crystal	case	method	remark	transition level above valence band of 4H-SiC (+1/0) [eV]
O vacancy with added H and OH near the interface of nitrided SiO2 on the polar faces of 4H-SiC	0.9 Å into nitrided a-SiO$_2$ from interface 1 (Si-face 4H-SiC(0001)/SiO$_2$)	HISS	one site in one model; one charge is only metastable; a lower structure may be missing; its rebonding leaves an atom further out short of a bond; the defect moves or rebonds away from this site; the same calculation in HSE06 missed its lab check	-0.01